Calculated properties

formula, symmetry, method, result, measured
LuBiTe3, No. 160, r²SCAN+rVV10, density ρ 7.57 g/cm³; decomposition energy (negative if stable) 23 meV per atom; cohesive energy (E_coh) 3.82 eV atom⁻¹, -
BaFe4Ge4, No. 123, r2SCAN, density ρ 5.65 g/cm³; decomposition energy (negative if stable) 325 meV per atom; cohesive energy (E_coh) 3.95 eV atom⁻¹; electronic DOS g(E_F) 0.26 per eV per atom, -
LiMgMoF6, No. 8, r²SCAN+U, density ρ 3.92 g/cm³; decomposition energy (negative if stable) 75 meV per atom, -
Sr8Fe2As2Se7, C2/m, r²SCAN+rVV10, density ρ 4.76 g/cm³; decomposition energy (negative if stable) 49 meV per atom; cohesive energy (E_coh) 4.53 eV atom⁻¹; electronic DOS g(E_F) 0.13 per eV per atom, -
Ti2Ta6O11, No. 164, PBE, density ρ 9.52 g/cm³; decomposition energy (negative if stable) 75 meV per atom; cohesive energy (E_coh) 7.33 eV atom⁻¹; electronic DOS g(E_F) 0.18 per eV per atom, -
Cs2CuInCl6, Fm-3m, r²SCAN+rVV10, density ρ 4.18 g/cm³; decomposition energy (negative if stable) 16 meV per atom; cohesive energy (E_coh) 3.34 eV atom⁻¹, -
CoScI4F, No. 112, r²SCAN+U, density ρ 4.07 g/cm³; decomposition energy (negative if stable) 32 meV per atom, -
bismuth tellurium chloride, No. 186, PBE, density ρ 5.51 g/cm³; decomposition energy (negative if stable) -29 meV per atom; cohesive energy (E_coh) 2.75 eV atom⁻¹, -
SnWO3, No. 2, r²SCAN+rVV10, density ρ 7.70 g/cm³; decomposition energy (negative if stable) 118 meV per atom; cohesive energy (E_coh) 5.87 eV atom⁻¹; electronic DOS g(E_F) 0.07 per eV per atom, -
RbFe4S5, No. 12, r2SCAN, density ρ 3.06 g/cm³; decomposition energy (negative if stable) 7 meV per atom; cohesive energy (E_coh) 4.19 eV atom⁻¹, -
YOs2Si2, No. 139, r2SCAN, density ρ 10.46 g/cm³; decomposition energy (negative if stable) -103 meV per atom; cohesive energy (E_coh) 6.72 eV atom⁻¹; electronic DOS g(E_F) 0.52 per eV per atom, -
KAg3O2, No. 67, r2SCAN, density ρ 5.01 g/cm³; decomposition energy (negative if stable) 42 meV per atom; cohesive energy (E_coh) 3.01 eV atom⁻¹, -
Cs3Hg13, No. 225, r2SCAN, density ρ 7.84 g/cm³; decomposition energy (negative if stable) 98 meV per atom; cohesive energy (E_coh) 0.64 eV atom⁻¹; electronic DOS g(E_F) 0.58 per eV per atom, -
SbO2, P2/c, r²SCAN+D3, density ρ 6.56 g/cm³; decomposition energy (negative if stable) 139 meV per atom, "SbO2 (phase not stated): density = 6.64 g/cm³ (artificial, from specific gravity)"
P2NH3F2, No. 9, r²SCAN+D3, density ρ 1.79 g/cm³, -
ScPt2Al, No. 194, PBEsol, density ρ 11.48 g/cm³; electronic DOS g(E_F) 0.65 per eV per atom, -